Calculated properties

[r²SCAN with HSE06 band edges] KBaYSi₂O₇ (P2₁/c, #14), Sr-on-K substitution (remark: further charges may be stable): unpaired electron count at charge +1 = 0.00, unpaired electron count at charge 0 = 1
[r²SCAN+U] MnSn2NbO8 (Cmmm), (100) surface, ending in 2 O over MnSn2NbO4, from the bulk band edges: E_vac − E_VBM = 6.9 eV